First-principles data

Ba2PdPtS12 (P-1) was studied in PBE0-1/3 (remark: doubtful: it includes the strain energy of another functional's geometry), where its mixing enthalpy with respect to P-1 BaPtS6 and P-1 BaPdS6 equals 0.330 meV/atom.